* Y12Ni6Sb in Im-3: r²SCAN partial DOS of Y 4d states at EF per eV and Y atom 0.90, partial DOS of Ni 3d states at EF per eV and Ni atom 0.47, partial DOS of Sb 5s states at EF per eV and Sb atom 0.031, partial DOS of Sb 5p states at EF per eV and Sb atom 0.23
* YRu2Ga2 in I4/mmm: r²SCAN formation energy per atom -0.48 eV/atom
* BaCu2SnSeS3 in P1: r2SCAN+rVV10 per-atom electron population of the occupied Ba(5p) states 6.0, occupied Ba 5p band centre relative to the VBM -12.89 eV, per-atom electron population of the occupied Cu(3d) states 9.7, occupied Cu 3d band centre relative to the VBM -1.75 eV, per-atom electron population of the occupied Sn(5s) states 1.2, occupied Sn 5s band centre relative to the VBM -8.75 eV
* Ce2Rh2Ga in P-1: r²SCAN unscreened plasma frequency 1.53 eV, √⟨v_F²⟩ 1.32 ×10⁵ m/s, ρ·λ 30.5 ×10⁻¹⁶ Ω m², minimum plasma frequency 1.26 eV, largest intraband plasma frequency 1.91 eV, resistivity scaling figure of merit ρλ for the best axis 21.5 ×10⁻¹⁶ Ω m²
* Pm6US12 in R-3: r2SCAN+rVV10 ΔE(VB1–VB2) 0.00 eV
* BaCaMg2Ge2 in P-3m1: r²SCAN interband ε2 at 0.5 eV 1.1, interband ε2 at 0.75 eV 2.0, interband ε2 at 1 eV 4.9, interband ε2 at 1.25 eV 6.9, interband ε2 at 1.5 eV 15, interband ε2 at 2 eV 20
* RbPbMn2Cl8 in P-3: r2SCAN+U+rVV10 electron effective mass 0.82 m₀
* C22H20B2F8N4 in P-1: r2SCAN with spin–orbit coupling VB spin splitting 0.00 meV, linear spin-splitting coefficient for holes 0.00 eV Å, SOC-induced conduction-band spin splitting 0.00 meV, spin-splitting parameter α of the conduction band 0.00 eV Å
* C13H19NO4 in P2_1: r2SCAN+rVV10 convex hull distance ΔE_hull 179 meV per atom, cohesive energy (E_coh) 4.62 eV/atom, ρ 1.43 g cm⁻³
* Ba3PtO6 in C2/m: r²SCAN (remark: elastically unstable) elastic constant C11 154 GPa, elastic constant C12 61.1 GPa, elastic constant C13 81.8 GPa, elastic constant C22 130 GPa, elastic constant C23 83.2 GPa, elastic constant C33 120 GPa
* TlAc(PO4)2 in R-3: r²SCAN calculated electronic band gap 3.41 eV
* CuNb4Te2Se6 in C2/m: r2SCAN+rVV10 per-atom electron population of the occupied Cu(3d) states 9.7, mean energy of the filled copper 3d states measured from the Fermi level -2.66 eV, per-atom electron population of the occupied Nb(4d) states 4.2, mean energy of the filled niobium 4d states measured from the Fermi level -2.54 eV, per-atom electron population of the occupied Te(5s) states 1.8, mean energy of the filled tellurium 5s states measured from the Fermi level -11.00 eV